DFT results

We ran HSE06 hybrid DFT on a (001)-oriented ZrIr₂ surface (space group I4₁/amd, tetragonal) (thickness t = 18.5 Å) and found that its vacuum work function is 4.6 eV.
When the (10-10) surface of Zr3Ir2AuAl3 (space group P-62m) (18.9 Å film) is calculated with BEEF-vdW, the vacuum work function is 4.1 eV.
We ran r2SCAN meta-GGA on a thin film exposing the (001) face of calcium iridate (CaIrO₃) (~10 Å thick, outermost O replaced by Se) (remark: doubtful) and found that its vacuum work function is 4.5 eV.
We ran SOGGA on a (112̄0)-oriented ZrNbAlC surface (space group P6̄m2, hexagonal) (thickness t = 6.3 Å) and found that its vacuum work function is 3.1 eV.
We ran PBEsol+SOC on a thin film exposing the (001) face of ScGaAl (about 8 Å thick, orientation given in the ordered crystal's axes, with cadmium in place of the outermost gallium) and found that its vacuum work function is 3.7 eV.
When a (110)-oriented ScHfZn₂ surface (space group Fm3̄m, cubic) (thickness t = 4.6 Å) is calculated with r2SCAN meta-GGA, the vacuum work function is 3.5 eV.
When a (001)-oriented Hf₂Au₈Zn surface (space group Immm, orthorhombic) (thickness t = 12.7 Å) is calculated with mBEEF, the vacuum work function is 4.4 eV.
When the (110) surface of Ta4Mn (space group I4/m) (15.3 Å film) is calculated with HSE06 hybrid DFT, the vacuum work function is 4.2 eV.
When the (100) surface of AuAg8 (space group I4/mmm) (17.2 Å film) is calculated with GAM, the vacuum work function is 4.0 eV.
We ran HISS on a (112̄0)-oriented GeSi₃C surface (space group R3̄m, rhombohedral) (thickness t = 5.4 Å) and found that its vacuum work function is 4.9 eV.
We ran r2SCAN meta-GGA on a (112̄0)-oriented Co₃Pt₂NiSi₃ surface (space group P3m1, trigonal) (thickness t = 3.8 Å) (remark: doubtful) and found that its vacuum work function is 5.0 eV.
When the (100) surface of BaAuAgGe2 (space group I-4m2) (6.9 Å film) is calculated with TASK, the vacuum work function is 3.2 eV.
We ran DFT (PBEsol) on a (112̄0)-oriented SrPdSb surface (space group P6₃/mmc, hexagonal) (thickness t = 6.7 Å) and found that its vacuum work function is 3.8 eV.
When a thin film exposing the (110) face of CrRh₄ (film thickness ~13 Å, {210}-oriented with respect to the parent cubic axes, Cu in place of the outermost Rh) is calculated with DFT (PBEsol), the vacuum work function is 4.7 eV.
When a (110)-oriented TiTaIr₂ surface (space group P4/mmm, tetragonal) (thickness t = 6.1 Å) is calculated with DFT-LDA, the vacuum work function is 4.8 eV.
When a (100)-oriented Rh₄CoNi₅ surface (space group C2/m, monoclinic) (thickness t = 12.8 Å) is calculated with DFT-LDA, the vacuum work function is 4.8 eV.